DFT results

We ran r2SCAN on r2SCAN+rVV10 geometries on a surface Ru atom (bonded to H, O and 9 Ru, and to O of the adsorbate; 1.1 Å below the adsorbate-free surface's top heavy atom) beside the adsorbed product of the step MeOH → OMe* + H* (MeOH dissociates at a bond to H) on Ru(0001) with a quarter monolayer of atomic oxygen adsorbed at hcp hollows in a (2×2) arrangement (surface concentration Γ = 0.99 nm⁻²) (remark: the product may have lower forms) and found that its ground-state Bader charge of Ru is 0.44 e and its net Bader charge of the core-ionized ruthenium atom, core-hole charge included is 0.10 e.

We ran r2SCAN on r2SCAN+rVV10 geometries on a Ru atom (bonded to 6 C, and to 4 Ir of the surface) of intact adsorbed RuCp2 on pristine Ir(111) (surface concentration Γ = 0.98 nm⁻²) (remark: partly dissociated, with a bond stretched by over 18%; at best metastable, as a reacted form is lower) and found that its ground-state Bader charge of Ru is 0.54 e, its net Bader charge of the core-ionized ruthenium atom, core-hole charge included is 0.18 e and its ΔN_Bader of the adsorbate (core-hole state minus ground state, overestimates charge transfer) is 1.14.